cubic TiVCr4 (F-43m, #216), in the unit cell of TiTaCr4
functional: HSE06
lowest zone-center optical phonon frequency (negative if imaginary): 215.5 cm^-1

trigonal MgCd2STe2 (P3m1, #156)
functional: PET-MAD-S 1.6 (machine-learned potential)
volume per atom: 30.9 Å3/atom